Q: What does DFT (PBEsol) give for TaRu$_2$ (I4/mmm)?
A: The D(E) averaged from about 0.2 eV below to about 0.2 eV above E$_F$ is 0.857 states/eV per atom, the average v$_F$ is 4.022 10⁵ m/s, the ħω_p (directional average) is 5.651 eV, the unscreened plasma energy in the basal plane is 6.458 eV, the unscreened plasma frequency along c is 3.518 eV and the direction-averaged ρλ is 8.283 10⁻¹⁶ Ω m².

Q: What does HISS+SOC give for W$_2$Nb (Cmcm) (-2.4% biaxial strain in the (100) plane)?
A: The D(E) averaged from about 0.2 eV below to about 0.2 eV above E$_F$ is 0.319 states/eV per atom, the strain energy E$_s$ is 30.74 meV per atom and the average in-plane stress (tensile positive) is -13.16 GPa.

Task: estimate the OFR2 result for γ-TiAl.
Answer: D(E) averaged from about 0.2 eV below to about 0.2 eV above E$_F$ 0.851 states/eV per atom and average v$_F$ 3.828 10⁵ m/s

Task: estimate the WC result for NiCu$_3$ (Pmmm).
Answer: D(E) averaged from about 0.2 eV below to about 0.2 eV above E$_F$ 0.530 states/eV per atom and average v$_F$ 4.687 10⁵ m/s